{"formula": "amorphous InGaZnO4 with a low mass density of 4.75 g cm⁻³", "case": "O atom (bonded to 1 In, 1 Ga and 1 Zn; to 1 In and 2 Ga without the defect; 3.78 Å from the defect) at interstitial H (charge -1; as a hydroxyl; nearest metals Zn at 2.3 Å, Ga at 2.3 Å, In at 2.6 Å, In at 2.8 Å and In at 2.8 Å)", "xc": "HSE06 on r²SCAN geometries", "remark": "such values missed their lab check; a learned potential made the glass; it may ionize in a larger cell; metals trap two of the electrons, and in HSE06 such forms are almost never as stable as charge +1; includes a lasting rearrangement of the glass", "oxygen-17 quadrupolar coupling C_Q [MHz]": 5.35}